According to r2SCAN, intrinsic part, bands filled at 300 K, Al<sub>3</sub>Hf<sub>5</sub>N (space group P6<sub>3</sub>/mcm, No. 193) (remark: two meshes differ by 20) has a collinear spin Hall conductivity from r2SCAN with spins parallel to the spin current of 2 ħ/e S/cm.
At the r2SCAN, intrinsic part, bands filled at 300 K level, Pt<sub>3</sub>TiSc<sub>2</sub> (space group Immm, No. 71) shows a collinear spin Hall conductivity from r2SCAN with spins parallel to the spin current of 116 ħ/e S/cm and a spin-Hall conductivity (SHC) at the r²SCAN level of 98 ħ/e S/cm.
According to r2SCAN, intrinsic part, bands filled at 300 K, OsSr<sub>3</sub>O<sub>7</sub> (space group P4/mbm, No. 127) has a collinear spin Hall conductivity from r2SCAN with spins parallel to the spin current of 0 ħ/e S/cm and a spin-Hall conductivity (SHC) at the r²SCAN level of 5 ħ/e S/cm.
At the r2SCAN, intrinsic part, bands filled at 300 K level, Th<sub>3</sub>RhTe<sub>2</sub> (space group C2/m, No. 12) shows a collinear spin Hall conductivity from r2SCAN with spins parallel to the spin current of 79 ħ/e S/cm and a spin-Hall conductivity (SHC) at the r²SCAN level of -160 ħ/e S/cm.